[LDA] untwisted (0°) bilayer CaI₂ in the AbC BcA registry, stacking sequence read from the bottom up, capital letters denote anions (remark: not checked against measurements): energy difference ΔE from the AbC AbC configuration = 6.62 meV per unit cell, distance from the top atomic plane of the lower layer to the bottom atomic plane of the upper layer = 3.305 Å, interlayer shear frequency ωS in the rigid-layer model = 12.4 cm^-1, rigid-layer breathing mode frequency = 26.2 cm^-1
[PBEsol ΔSCF on r2SCAN+rVV10 geometries] bare W(110) slab, Ti atom (bonded to 4 N) of intact adsorbed Ti(NMe2)4, at a coverage of 0.88/nm² (remark: not checked against measurements; at best metastable, as a reacted form is lower; less sure for a transition metal in a compound): core-level Ti 2p3/2 binding-energy shift (relative to Ti bonded to 4 N in gaseous Ti(NMe2)4, after adding the adsorbate-free surface's work function) = -0.70 eV
[RPBE on r2SCAN geometries] NbSi2 in P6222, Co migration by the vacancy mechanism, on Si's site, paired with a vacancy of Si (remark: not checked against measurements): Eb(solute–vacancy), with Eb > 0 for attraction = 0.26 eV
[LAK ΔSCF on r2SCAN geometries] a-InGaZnO (In:Ga:Zn = 1:4:1), O atom (of a hydroxyl; neighbours Ga at 1.97 Å (which has 5 O), Ga at 2.08 Å (5 O), Ga at 2.11 Å (5 O); H at 0.990 Å; 0.99 Å from the defect) at interstitial H (charge -1; as a hydroxyl; nearest metals Ga at 2.3 Å, Ga at 2.5 Å, Ga at 2.5 Å, Ga at 2.6 Å and Ga at 2.7 Å) (remark: a learned potential made the glass; it may ionize in a larger cell; metals trap two of the electrons, and in HSE06 such forms are almost never as stable as charge +1; without the cell's charged background, about 0.2 eV higher per unit of positive charge): oxygen 1s core-level binding energy minus its mean value in the film without defects = 1.35 eV
[r2SCAN on r2SCAN+rVV10 geometries] bare Co(0001) slab, surface Co atom (bonded to 9 Co, and to Cl of the adsorbate; level with the adsorbate-free surface's top heavy atom; one of 3 alike) beside the adsorbed product of the step WCl5 → WCl4* + Cl*, at a coverage of 1.19/nm² (remark: the program warned about the relaxation's electronic state; the product may have lower forms): net Bader charge of the cobalt atom in the ground state = 0.15 e, Bader charge on core-ionised Co, counting the hole's positive charge = 0.01 e, ground-state local spin moment of Co = 1.87 μB, μ_spin(Co) with the core hole = 0.51 μB, spread of initial-state Co 2p3/2 binding-energy shifts over like sites (maximum minus minimum) = 0.05 eV
[HSE06 on r2SCAN geometries] Si in Fd-3m, interstitial La at the perfect screw dislocation, Burgers vector 1/2⟨110⟩, line along ⟨110⟩, core structure: glide set, reconstructed with a double period, one defect per 15.4 Å of line (remark: the same calculation in r2SCAN missed its lab check; the clean core has a lower form, which was corrected for): Eb to the dislocation (Eb > 0 attractive), EF − E_VBM = 0.22 eV = 3.41 eV, Eb to the dislocation (Eb > 0 attractive), EF − E_VBM = 0.95 eV = 3.37 eV
[GGA-PBEsol] Ru in P6₃/mmc, randomly distributed Ni_Ru substitutional defects, c = 3.1/100 per lattice site: typical nearest-neighbor distance d(Ni–Ni) = 3.70 Å, typical nearest-neighbor distance from Ni to Ru = 2.60 Å, typical nearest-neighbor distance d(Ru–Ru) = 2.61 Å
[transition-state theory on RPBE//r2SCAN+rVV10] otherwise H-covered 3C-SiC(001)-2×1, reaction C2H4(g) → C2H4* (addition to dangling bonds; one C atom bonds to the bare site) at a bare Si atom, a neighbouring Si bears H, 1.52 nm² cell (remark: r2SCAN+rVV10 missed its lab check on barriers): common logarithm of the barrier-crossing frequency per free site, in s⁻¹, from the gas at 1 Torr and 1100 °C = 1.6, common logarithm of the barrier-crossing frequency per free site, in s⁻¹, from the gas at 1 Torr and 1350 °C = 1.9, common logarithm of the barrier-crossing frequency per free site, in s⁻¹, from the gas at 1 Torr and 1600 °C = 2.1